Relaxed structures from a DFT study of Hf on Al's site near the interface of amorphous HfO2 on amorphous Al2O3

They can include metastable forms and reference structures, such as a clean host or a free molecule. Learned potentials proposed many of the starting structures, and made any amorphous part.

A periodic cell (Al51Hf41O158, net moment 1 μB), relaxed in r2SCAN:
250
Lattice="11 0 0 0 11 0 0 0 23.3476" pbc="T T T"
Al 3.307 7.159 0.025
O 0.767 4.519 0.154
Hf 0.06 6.553 0.228
Hf 4.713 2.308 0.439
Hf 1.194 9.49 0.363
O 9.688 3.085 0.527
O 3.755 5.454 0.539
O 2.432 0.16 0.562
O 7.122 7.274 0.63
Hf 8.191 1.839 0.825
Hf 4.531 9.995 0.976
Hf 8.096 8.945 1.13
O 1.751 7.582 1.178
O 10.086 8.234 1.156
O 4.431 7.832 1.325
O 8.606 10.972 1.491
O 7.509 4.988 1.588
O 0.996 1.931 1.689
Hf 5.378 5.821 1.831
O 6.324 9.823 1.821
O 5.093 3.76 1.942
O 4.435 1.16 2.012
O 10.233 5.676 2.039
Hf 0.095 3.772 2.14
O 0.929 9.79 2.391
O 7.095 1.766 2.624
O 3.484 9.935 2.682
Hf 2.367 0.712 2.758
O 1.684 4.379 3.022
Hf 2.925 7.993 3.061
Hf 10.714 8.205 3.145
O 8.453 9.001 3.19
Hf 8.438 5.243 3.345
O 3.942 6.279 3.315
Hf 7.367 10.879 3.388
O 9.559 3.467 3.521
O 6.613 6.447 3.496
Hf 5.291 2.623 3.641
O 1.248 7.078 3.707
O 3.472 1.829 4.118
O 9.442 6.925 4.207
O 7.084 3.929 4.332
O 1.262 0.817 4.43
O 8.991 0.498 4.451
O 4.502 4.226 4.563
Hf 2.593 5.168 4.573
Hf 7.487 7.904 4.742
O 6.388 9.705 4.764
Hf 8.416 2.448 4.996
O 3.218 8.438 4.972
O 10.813 9.064 4.976
O 6.472 1.479 5.074
Hf 10.78 0.031 5.454
O 1.896 3.513 5.545
Hf 5.725 5.517 5.589
O 7.772 5.98 5.71
O 5.773 7.53 5.871
O 4.146 0.183 6.003
Hf 4.633 9.226 6.028
Hf 2.627 1.605 6.069
O 10.285 2.007 6.136
O 10.094 5.079 6.125
O 1.372 6.052 6.078
Hf 10.541 7.165 6.139
O 8.611 8.522 6.263
O 3.847 5.734 6.535
O 4.319 2.726 6.836
O 1.416 10.98 6.811
O 8.135 3.126 6.853
Hf 0.686 4.145 7.021
Hf 5.652 1.157 7.09
O 7.751 0.767 7.412
Hf 8.42 5.043 7.418
O 0.907 8.155 7.382
O 9.915 10.569 7.398
O 6.302 4.95 7.47
Hf 7.922 9.79 7.581
Hf 2.615 6.905 7.699
O 5.882 10.08 7.654
O 1.593 2.419 7.807
O 3.692 8.684 7.845
O 9.568 6.83 7.929
Hf 9.44 1.731 8.026
O 10.089 3.772 8.378
Hf 4.797 3.98 8.434
Hf 0.683 9.924 8.352
O 1.456 5.362 8.456
O 3.81 0.764 8.573
O 5.944 2.26 8.754
O 4.058 5.849 9.251
O -0.001 0.791 9.352
O 8.403 9.235 9.383
Hf 4.275 9.964 9.422
O 8.243 5.329 9.527
Hf 2.204 1.636 9.59
O 3.223 3.455 9.647
O 2.12 10.343 9.74
O 8.888 2.145 9.944
Hf 9.515 7.389 9.876
O 2.304 7.333 10.014
O 5.75 8.515 10.014
O 0.012 8.682 9.956
Hf 2.285 5.203 10.304
O 5.908 10.98 10.345
O 5.711 3.932 10.401
Hf 9.769 3.96 10.44
O 0.889 3.705 10.517
Hf 5.617 1.919 10.8
Al 7.025 4.942 10.763
O 10.536 5.979 10.947
Hf 4.447 7.237 10.908
Hf 7.22 9.584 11.075
O 3.75 1.452 11.207
Hf 10.188 0.817 11.284
O 3.631 9.095 11.294
O 6.223 6.312 11.405
Hf 1.546 8.934 11.418
O 8.364 7.806 11.478
O 1.307 1.401 11.572
O 8.251 0.245 11.742
O 8.252 4.328 11.838
O 3.217 5.907 12.04
O 10.221 2.708 12.064
O 10.957 10.112 12.118
Al 0.953 3.119 12.211
Al 2.782 1.186 12.706
O 6.444 2.037 12.651
Al 10.836 6.189 12.72
O 1.124 7.43 12.791
O 0.755 4.719 13.04
Hf 7.19 7.006 13.014
O 6.823 9.106 13.02
O 2.094 10.474 13.213
Al 8.073 1.272 13.3
O 2.288 2.848 13.365
O 9.229 6.088 13.507
O 9.809 0.769 13.645
O 4.223 0.648 13.69
Al 8.396 4.446 13.658
Al 2.781 6.601 13.653
O 6.776 5.073 13.871
Al 0.316 10.714 13.882
O 3.375 8.236 14.143
Al 5.619 1.555 14.188
O 8.575 2.805 14.223
Al 3.509 10.043 14.303
O 7.001 0.446 14.515
O 4.393 5.963 14.54
Al 1.526 4.071 14.672
Al 6.802 9.666 14.728
O 0.814 1.245 14.901
Al 10.178 2.152 14.897
O 6.651 7.493 15.002
Al 5.533 4.76 15.067
O 1.95 5.82 15.068
Al 4.784 7.641 15.132
O 10.803 9.695 15.219
O 5.352 2.965 15.253
O 10.797 3.844 15.31
O 5.103 9.557 15.326
O 8.224 9.222 15.693
O 2.956 10.801 15.802
O 2.4 3.197 15.993
O 8.402 5.379 15.966
Al 2.146 1.357 16.059
Al 8.195 7.35 16.075
O 9.99 7.166 16.24
O 9.58 1.261 16.303
Al 10.201 5.232 16.43
Al 9.315 10.461 16.373
Al 0.069 8.523 16.506
Al 2.242 6.276 16.81
O 4.261 7.426 16.805
O 5.849 4.916 16.901
O 5.22 0.877 17.042
Al 4.333 10.389 16.974
Al 5.508 2.543 17.054
O 1.618 7.952 17.155
O 0.703 5.521 17.338
O 7.252 2.895 17.383
Al 7.633 4.693 17.39
Al 8.496 1.689 17.593
O 7.328 7.283 17.636
O 10.37 9.769 17.645
O 8.017 0.009 17.668
O 2.45 1.566 17.769
Al 2.543 3.403 17.783
O 3.17 5.207 17.901
Al 5.586 7.728 17.908
O 9.625 4.372 17.982
O 5.549 9.471 18.06
O 2.994 10.107 18.225
O 4.404 3.203 18.398
Al 4.879 5.036 18.445
Al 2.147 8.684 18.676
Al 6.948 10.245 18.787
O 1.193 3.568 18.965
Al 0.169 5.053 19.016
O 7.647 5.157 19.122
O 9.138 2.068 19.161
O 5.299 6.617 19.227
Al 2.685 0.533 19.271
Al 8.012 6.993 19.35
Al 10.713 10.407 19.258
O 0.868 0.66 19.602
Al 8.852 3.86 19.613
O 9.73 6.917 19.553
O 7.667 8.878 19.625
O 0.706 9.015 19.674
O 1.132 6.275 19.947
O 3.07 7.948 19.958
O 6.716 0.463 20.125
Al 1.02 2.34 20.22
O 2.774 2.018 20.302
O 5.386 4.448 20.27
Al 4.006 3.232 20.374
O 9.465 10.795 20.415
Al 0.035 7.585 20.456
Al 8.289 1.303 20.563
O 10.305 4.24 20.57
O 3.788 10.669 20.57
Al 2.699 6.327 20.773
O 7.88 3.074 20.91
Al 5.71 6.096 21.012
O 3.011 4.551 21.122
O 7.263 6.973 21.079
Al 3.975 8.916 21.167
Al 5.292 0.337 21.276
Al 7.24 8.71 21.315
O 5.085 2.267 21.431
O 5.658 9.389 21.601
Al 6.404 3.506 21.66
O 4.321 6.985 21.741
O 0.496 2.419 21.932
O 0.093 8.112 22.174
Al 9.562 10.632 22.159
O 8.497 1.016 22.333
Al 10.386 3.871 22.363
O 1.94 6.353 22.421
O 6.359 5.104 22.459
O 8.415 9.316 22.483
O 9.447 5.547 22.734
O 3.105 8.975 22.798
Al 2.519 4.569 22.896
O 0.094 10.964 22.921
O 5.187 0.416 23.053
O 2.837 2.806 23.241
Al 1.361 1.549 23.297
O 6.65 2.728 23.311
Al 7.777 5.752 23.323

A periodic cell (Al51Hf41O158, charge +1), relaxed in r2SCAN:
250
Lattice="11 0 0 0 11 0 0 0 23.3476" pbc="T T T"
Al 3.307 7.161 0.023
O 0.767 4.518 0.152
Hf 0.06 6.552 0.231
Hf 4.713 2.305 0.44
Hf 1.2 9.489 0.358
O 9.689 3.081 0.519
O 3.754 5.457 0.541
O 2.434 0.158 0.564
O 7.128 7.282 0.619
Hf 8.193 1.838 0.825
Hf 4.533 9.994 0.979
Hf 8.098 8.948 1.129
O 1.758 7.584 1.17
O 10.088 8.234 1.164
O 4.431 7.833 1.327
O 8.61 10.976 1.502
O 7.498 4.995 1.575
O 0.993 1.925 1.685
Hf 5.368 5.824 1.832
O 6.327 9.827 1.825
O 5.088 3.766 1.945
O 4.427 1.169 2.019
O 10.218 5.666 2.033
Hf 0.09 3.764 2.136
O 0.935 9.791 2.394
O 7.089 1.77 2.631
O 3.487 9.94 2.683
Hf 2.355 0.708 2.761
O 1.678 4.377 3.012
Hf 2.917 8.001 3.057
Hf 10.707 8.231 3.158
O 8.451 9.009 3.197
Hf 8.438 5.248 3.316
O 3.939 6.29 3.33
Hf 7.372 10.888 3.386
O 9.552 3.471 3.521
O 6.613 6.452 3.502
Hf 5.273 2.626 3.64
O 1.239 7.087 3.695
O 3.457 1.827 4.127
O 9.426 6.925 4.215
O 7.085 3.959 4.336
O 1.237 0.833 4.437
O 8.974 0.535 4.48
O 4.481 4.22 4.571
Hf 2.564 5.184 4.572
Hf 7.464 7.917 4.745
O 6.385 9.734 4.778
Hf 8.396 2.487 5.016
O 3.177 8.484 4.971
O 10.785 9.09 4.982
O 6.453 1.519 5.101
Hf 10.755 0.051 5.464
O 1.869 3.522 5.554
Hf 5.686 5.543 5.576
O 7.726 6.027 5.774
O 5.739 7.561 5.853
O 4.137 0.211 6.023
Hf 4.605 9.243 6.023
Hf 2.604 1.619 6.069
O 10.005 5.057 6.145
O 1.276 6.042 6.058
Hf 10.458 7.151 6.14
O 10.272 2.053 6.187
O 8.593 8.532 6.275
O 3.777 5.829 6.431
O 1.402 10.996 6.82
O 4.297 2.75 6.877
O 8.076 3.129 6.889
Hf 0.609 4.117 7
Hf 5.642 1.182 7.09
O 0.841 8.166 7.372
O 9.888 10.584 7.41
O 7.724 0.771 7.451
O 6.22 4.966 7.473
Hf 8.342 5.051 7.463
Hf 2.535 6.918 7.636
Hf 7.898 9.793 7.593
O 5.85 10.1 7.674
O 1.568 2.426 7.823
O 3.658 8.683 7.848
O 9.524 6.809 7.952
Hf 9.396 1.753 8.06
Hf 0.659 9.941 8.346
O 10.021 3.796 8.427
O 1.436 5.338 8.421
Hf 4.787 3.954 8.48
O 3.795 0.788 8.592
O 5.935 2.265 8.799
O 4.023 5.873 9.171
O 10.963 0.796 9.372
O 8.386 9.221 9.392
Hf 4.271 9.984 9.39
Hf 2.184 1.656 9.595
O 8.154 5.358 9.605
O 3.172 3.505 9.681
O 2.11 10.354 9.745
Hf 9.525 7.396 9.872
O 8.834 2.15 9.999
O 2.252 7.323 9.956
O 5.764 8.472 9.96
O 0.004 8.7 9.959
Hf 2.16 5.208 10.29
O 5.883 10.957 10.388
O 0.817 3.688 10.511
O 5.697 3.964 10.469
Hf 9.69 3.964 10.495
Hf 4.398 7.169 10.702
Hf 5.634 1.916 10.832
Al 6.968 5.007 10.911
O 10.58 5.993 10.937
Hf 7.191 9.546 11.076
O 3.754 1.484 11.21
O 3.645 9.015 11.223
Hf 10.175 0.802 11.305
Hf 1.556 8.944 11.393
O 8.396 7.795 11.495
O 1.297 1.404 11.581
O 6.108 6.384 11.618
O 8.245 0.186 11.771
O 8.274 4.479 11.966
O 3.263 5.965 11.974
O 10.192 2.702 12.101
O 10.969 10.101 12.124
Al 0.93 3.112 12.212
Al 2.787 1.194 12.703
O 6.473 2.044 12.668
Al 10.88 6.214 12.71
O 1.171 7.44 12.788
O 0.801 4.745 13.002
O 6.717 8.991 13.003
Hf 7.372 6.956 13.072
O 2.124 10.458 13.183
Al 8.087 1.27 13.312
O 2.287 2.855 13.354
O 9.301 6.173 13.569
Al 2.814 6.612 13.609
O 4.236 0.653 13.683
O 9.819 0.743 13.656
Al 8.468 4.484 13.912
O 6.821 5.082 13.919
Al 0.34 10.69 13.881
O 3.483 8.236 14.045
Al 5.632 1.551 14.203
O 8.59 2.777 14.266
Al 3.538 10.043 14.279
O 7.005 0.414 14.49
O 4.455 5.996 14.466
Al 1.571 4.071 14.654
Al 6.804 9.648 14.699
O 0.843 1.22 14.885
Al 10.209 2.125 14.895
O 2.016 5.819 15.048
O 6.696 7.478 14.992
Al 5.54 4.765 15.064
Al 4.807 7.644 15.141
O 5.355 2.976 15.242
O 10.832 9.662 15.218
O 10.825 3.845 15.255
O 5.124 9.536 15.328
O 8.251 9.225 15.65
O 2.964 10.769 15.784
O 8.472 5.251 15.866
O 2.415 3.183 15.982
Al 2.171 1.337 16.05
Al 8.222 7.403 16.083
O 9.627 1.247 16.317
O 9.987 7.138 16.274
Al 10.251 5.205 16.428
Al 9.344 10.454 16.366
Al 0.085 8.499 16.519
Al 2.289 6.267 16.807
O 4.274 7.405 16.795
O 5.887 4.928 16.882
O 5.235 0.865 16.959
Al 5.524 2.528 17.038
Al 4.344 10.378 16.964
O 1.641 7.936 17.151
O 0.748 5.501 17.319
O 7.27 2.876 17.351
Al 7.673 4.666 17.353
Al 8.511 1.671 17.585
O 7.352 7.255 17.613
O 10.378 9.746 17.644
O 8.029 10.99 17.647
O 2.485 1.551 17.757
Al 2.572 3.389 17.775
O 3.213 5.188 17.89
Al 5.602 7.717 17.907
O 9.645 4.375 17.961
O 5.571 9.462 18.041
O 3.011 10.097 18.217
O 4.441 3.184 18.38
Al 4.924 5.016 18.445
Al 2.161 8.676 18.677
Al 6.969 10.232 18.785
O 1.212 3.557 18.949
Al 0.196 5.046 19.012
O 7.66 5.138 19.087
O 9.139 2.067 19.152
O 5.33 6.609 19.221
Al 2.7 0.524 19.268
Al 8.026 6.969 19.348
Al 10.727 10.399 19.257
O 9.746 6.902 19.544
O 0.88 0.655 19.587
Al 8.866 3.855 19.607
O 7.673 8.853 19.613
O 0.72 9.006 19.671
O 1.153 6.274 19.931
O 3.093 7.94 19.949
O 6.727 0.458 20.111
Al 1.033 2.335 20.214
O 2.788 2.015 20.289
O 5.399 4.442 20.261
Al 4.019 3.228 20.379
O 9.471 10.792 20.406
Al 0.046 7.575 20.455
Al 8.296 1.302 20.562
O 10.323 4.236 20.555
O 3.801 10.665 20.562
Al 2.713 6.323 20.773
O 7.898 3.077 20.913
Al 5.716 6.089 21.015
O 3.024 4.548 21.122
O 7.28 6.954 21.077
Al 3.988 8.912 21.165
Al 5.305 0.33 21.274
Al 7.253 8.695 21.312
O 5.101 2.259 21.426
O 5.673 9.385 21.588
Al 6.417 3.498 21.664
O 4.33 6.982 21.74
O 0.503 2.416 21.923
O 0.093 8.106 22.171
Al 9.567 10.629 22.153
O 8.497 1.009 22.332
Al 10.391 3.87 22.356
O 1.944 6.35 22.414
O 6.358 5.097 22.455
O 8.422 9.312 22.48
O 9.45 5.544 22.726
O 3.112 8.975 22.791
Al 2.521 4.567 22.895
O 0.099 10.961 22.915
O 5.187 0.412 23.052
O 2.84 2.804 23.235
Al 1.364 1.547 23.294
O 6.651 2.724 23.314
Al 7.777 5.758 23.308

A periodic cell (Al51Hf41O158, charge -1), relaxed in r2SCAN:
250
Lattice="11 0 0 0 11 0 0 0 23.3476" pbc="T T T"
Al 3.303 7.163 0.009
O 0.765 4.526 0.152
Hf 0.055 6.558 0.228
Hf 4.707 2.323 0.442
Hf 1.185 9.492 0.361
O 9.685 3.091 0.523
O 3.752 5.456 0.522
O 2.422 0.164 0.557
O 7.129 7.274 0.64
Hf 8.184 1.849 0.826
Hf 4.525 10.002 0.96
Hf 8.093 8.952 1.128
O 1.755 7.579 1.152
O 10.088 8.242 1.151
O 4.429 7.836 1.306
O 8.61 10.981 1.482
O 7.503 4.978 1.594
O 0.991 1.935 1.69
Hf 5.36 5.828 1.836
O 6.323 9.838 1.789
O 5.082 3.77 1.945
O 4.421 1.173 2.009
O 10.228 5.686 2.036
Hf 0.088 3.78 2.144
O 0.933 9.766 2.391
O 7.068 1.765 2.599
O 3.482 9.942 2.659
Hf 2.359 0.716 2.765
O 1.674 4.375 3.023
Hf 2.903 7.998 3.031
Hf 10.695 8.193 3.151
O 8.439 8.999 3.183
O 3.918 6.282 3.293
Hf 8.414 5.233 3.358
Hf 7.354 10.886 3.382
O 9.552 3.463 3.519
O 6.595 6.439 3.495
Hf 5.277 2.626 3.644
O 1.234 7.067 3.676
O 3.453 1.843 4.115
O 9.414 6.915 4.209
O 7.081 3.917 4.333
O 8.984 0.499 4.436
O 1.248 0.804 4.433
O 4.49 4.231 4.561
Hf 2.573 5.188 4.586
Hf 7.456 7.909 4.74
O 6.341 9.693 4.698
O 3.167 8.467 4.924
O 6.475 1.459 5.049
Hf 8.416 2.44 5.006
O 10.779 9.05 4.973
Hf 10.764 0.016 5.464
O 1.895 3.515 5.553
Hf 5.685 5.524 5.609
O 7.736 5.985 5.729
O 5.749 7.544 5.856
O 4.129 0.186 5.954
Hf 4.592 9.225 5.986
Hf 2.617 1.601 6.088
O 10.26 1.993 6.143
O 10.039 5.045 6.127
O 1.296 6.046 6.058
Hf 10.473 7.142 6.147
O 8.561 8.523 6.274
O 3.786 5.837 6.43
O 1.388 10.967 6.811
O 4.324 2.716 6.857
O 8.091 3.094 6.864
Hf 0.657 4.127 7.019
Hf 5.646 1.126 7.064
O 7.739 0.727 7.418
Hf 8.374 5.011 7.431
O 0.838 8.142 7.375
O 9.885 10.538 7.397
O 6.25 4.924 7.466
Hf 7.882 9.751 7.642
O 5.851 10.07 7.595
Hf 2.554 6.916 7.678
O 1.566 2.397 7.804
O 3.618 8.696 7.767
O 9.512 6.8 7.931
Hf 9.417 1.702 8.047
O 10.072 3.748 8.375
O 1.468 5.321 8.427
Hf 0.643 9.913 8.36
O 3.77 0.715 8.517
Hf 4.832 3.894 8.522
O 5.945 2.13 8.774
O 4.093 5.797 9.244
O 10.945 0.762 9.361
O 8.364 9.21 9.443
Hf 4.234 9.903 9.373
O 8.217 5.278 9.539
Hf 2.229 1.623 9.576
O 3.207 3.439 9.639
O 2.092 10.327 9.728
O 5.704 8.396 9.76
O 8.852 2.156 9.942
O 2.263 7.332 9.912
Hf 9.487 7.364 9.874
O 10.979 8.677 9.962
Hf 2.328 5.247 10.284
O 5.774 3.792 10.408
Hf 9.8 3.949 10.444
O 5.848 10.833 10.363
O 0.908 3.744 10.514
Hf 5.752 1.782 10.838
Al 7.048 4.846 10.814
O 10.538 5.977 10.94
Hf 4.608 7.248 10.951
O 3.837 1.447 11.178
Hf 7.109 9.433 11.159
Hf 10.124 0.786 11.299
O 3.622 9.08 11.251
O 8.259 7.641 11.411
Hf 1.554 8.915 11.38
O 1.367 1.401 11.527
O 6.136 6.084 11.524
O 8.173 0.296 11.729
O 8.306 4.278 11.86
O 10.271 2.675 12.046
O 3.236 5.987 12.017
O 10.974 10.114 12.116
Al 1.002 3.103 12.181
Al 2.833 1.184 12.662
O 6.455 2.059 12.72
Al 10.868 6.166 12.712
O 1.14 7.428 12.784
O 0.818 4.708 13.025
Hf 7.103 7.07 13.017
O 7.329 9.173 13.192
O 2.114 10.495 13.213
Al 8.068 1.266 13.332
O 2.325 2.827 13.355
O 9.317 6.051 13.536
O 9.807 0.758 13.647
Al 2.777 6.636 13.636
O 4.263 0.647 13.674
Al 8.428 4.471 13.666
O 6.814 5.077 13.919
Al 0.33 10.72 13.874
O 3.382 8.263 14.149
Al 5.628 1.572 14.231
O 8.609 2.818 14.228
Al 3.529 10.068 14.292
O 4.443 6.013 14.491
O 7.015 0.487 14.606
Al 1.55 4.077 14.653
Al 6.88 9.692 14.805
O 0.818 1.255 14.898
Al 10.194 2.166 14.89
O 6.635 7.526 15.036
Al 5.547 4.781 15.068
O 1.994 5.827 15.063
Al 4.785 7.68 15.145
O 10.808 9.717 15.228
O 5.339 2.982 15.291
O 10.825 3.857 15.311
O 5.13 9.584 15.323
O 2.988 10.835 15.795
O 8.23 9.231 15.851
Al 2.153 1.377 16.045
O 2.417 3.21 15.985
O 8.416 5.404 15.998
Al 8.204 7.359 16.09
O 9.608 1.291 16.318
O 10.004 7.18 16.256
Al 10.215 5.249 16.422
Al 9.341 10.494 16.412
Al 0.072 8.541 16.507
Al 2.261 6.296 16.804
O 4.247 7.435 16.809
O 5.847 4.94 16.914
Al 4.348 10.409 16.972
O 5.243 0.889 17.103
Al 5.524 2.559 17.078
O 1.621 7.967 17.154
O 0.725 5.53 17.326
O 7.265 2.93 17.407
Al 7.628 4.736 17.409
Al 8.527 1.737 17.603
O 8.049 0.063 17.708
O 7.324 7.263 17.652
O 10.408 9.794 17.662
O 2.453 1.581 17.761
Al 2.547 3.417 17.773
O 3.174 5.218 17.903
Al 5.589 7.73 17.904
O 9.652 4.397 17.999
O 5.561 9.475 18.048
O 3.002 10.121 18.217
O 4.404 3.217 18.406
Al 4.876 5.049 18.451
Al 2.151 8.701 18.672
Al 6.949 10.274 18.775
O 1.206 3.576 18.964
Al 0.188 5.058 19.001
O 7.663 5.175 19.145
O 9.166 2.098 19.178
O 5.291 6.629 19.23
Al 2.692 0.549 19.261
Al 10.727 10.421 19.276
Al 8.015 7.016 19.358
O 0.879 0.675 19.605
Al 8.87 3.886 19.625
O 9.728 6.962 19.567
O 7.663 8.905 19.617
O 0.726 9.034 19.692
O 1.137 6.293 19.929
O 3.078 7.96 19.948
O 6.719 0.479 20.129
Al 1.028 2.352 20.223
O 2.782 2.027 20.301
O 5.392 4.462 20.27
Al 4.012 3.243 20.366
O 9.473 10.813 20.424
Al 0.045 7.601 20.459
Al 8.295 1.319 20.562
O 10.325 4.263 20.579
O 3.794 10.681 20.559
Al 2.703 6.336 20.759
O 7.891 3.092 20.916
Al 5.715 6.11 21.011
O 3.012 4.559 21.109
O 7.255 7.002 21.073
Al 3.974 8.93 21.161
Al 5.292 0.356 21.273
Al 7.237 8.736 21.306
O 5.091 2.28 21.422
O 5.654 9.405 21.606
Al 6.409 3.519 21.659
O 4.32 6.994 21.734
O 0.495 2.424 21.932
O 0.095 8.122 22.177
Al 9.553 10.647 22.168
O 8.485 1.027 22.333
Al 10.387 3.879 22.365
O 1.936 6.354 22.402
O 6.368 5.118 22.454
O 8.412 9.325 22.478
O 9.441 5.552 22.735
O 3.099 8.983 22.785
Al 2.514 4.575 22.883
O 0.085 10.973 22.928
O 5.173 0.435 23.046
O 2.832 2.813 23.232
Al 1.356 1.554 23.3
O 6.644 2.741 23.308
Al 7.778 5.751 23.341
